We ran PBEsol on WVO4 [Cmmm] (remark: not the ground state) and found that its formation energy is -2.24 eV per atom.
We ran MACE-MPA-0 (machine-learned potential) on AuSiAs [F-43m] (same cell size and shape as NiSiAs) and found that its lowest optical phonon at the zone centre (negative if imaginary) is 215.1 cm⁻¹.